Computed values

Formula, System, Theory, Remark, Result
a-HfO₂ with an OH site density of 6.7 sites/nm², "reaction [C6H6N]* + GaMe3 → Me* + [C6H6N]GaMe2 (GaMe3 = trimethylgallium) at a full inhibitor layer of aniline (bound by aniline + OH* → C6H6N* + H2O; 4.2 per nm²), less one molecule per cell,, cell footprint 1.19 nm²", rev-vdW-DF2//r2SCAN+rVV10, "not checked against measurements; from a constrained structure, not a true saddle; one patch of a glass that a learned potential made; the products lie above the transition state", energy of the transition state with respect to the separated reactants 0.66 eV
clean W(110), "reaction Hf(MeCp)2Me2 → Hf(MeCp)Me2* + MeCp* (Hf(MeCp)2Me2 = dimethylbis(methylcyclopentadienyl)hafnium) at a full inhibitor layer of acetic acid (bound by AcOH → C2H3O2* + ½ H2; 7.4 per nm²), cell footprint 1.48 nm²", r2SCAN+rVV10, "not checked against measurements; a surface atom is drawn up, over an unknown barrier; from a constrained structure, not a true saddle; the inhibitors move aside, over an unknown barrier", energy of the transition state with respect to the separated reactants 9.49 eV; activation energy Ea referenced to the adsorbed state 9.97 eV
clean Ru(0001), "reaction [C4H9S]* + TiBr4 → Br* + [C4H9S]TiBr3 at a full inhibitor layer of butanethiol (bound by BuSH → C4H9S* + ½ H2; 5.7 per nm²), cell footprint 1.57 nm²", rev-vdW-DF2//r2SCAN+rVV10, "not checked against measurements; from a constrained structure, not a true saddle; the top may be a constrained point on the way into the layer", energy of the transition state with respect to the separated reactants 2.64 eV
bare Cu(111), "reaction [C8H17O3P]H* + Hf(NMe2)4 → [C8H17O3P]Hf(NMe2)3* + HNMe2 (Hf(NMe2)4 = tetrakis(dimethylamido)hafnium) at a full inhibitor layer of octylphosphonic acid (bound by OctPO3H2 → PC8H18O3* + ½ H2; 5.4 per nm²), 1.48 nm² cell", optB88-vdW//r2SCAN+rVV10, "not checked against measurements; from a constrained structure, not a true saddle", energy of the transition state with respect to the separated reactants 9.09 eV; activation energy Ea referenced to the adsorbed state 9.84 eV
a-SiO₂ with an OH site density of 4.1 sites/nm², "reaction O-[C3H9Si]* + Cu(hfac)2 → O-Cu(hfac)* + [C3H9Si]hfac (Cu(hfac)2 = bis(hexafluoroacetylacetonato)copper) at a full inhibitor layer of (dimethylamino)trimethylsilane (bound by SiMe3(NMe2) + H* → SiC3H9* + C2H7N; 2.8 per nm²), less one molecule per cell,, cell footprint 1.45 nm²", rev-vdW-DF2//r2SCAN+rVV10, "not checked against measurements; from a constrained structure, not a true saddle; one patch of a glass that a learned potential made; the slab has a lower form", energy of the transition state with respect to the separated reactants 1.56 eV; activation energy Ea referenced to the adsorbed state 2.40 eV
clean TiN(100), "reaction Mo(cht)(CO)3 → Mo(cht)(CO)2* + CO* (Mo(cht)(CO)3 = tricarbonyl(cycloheptatriene)molybdenum) at a full inhibitor layer of aniline (bound by aniline → C6H6N* + ½ H2; 4.5 per nm²), cell footprint 1.78 nm²", optB88-vdW//r2SCAN+rVV10, "not checked against measurements; from a constrained structure, not a true saddle; the inhibitors move aside, over an unknown barrier", "energy of the transition state with respect to the separated reactants 4.18 eV; activation energy Ea referenced to the adsorbed state 4.82 eV; ETS(inhibited) − ETS(uninhibited), each at its best site 5.03 eV"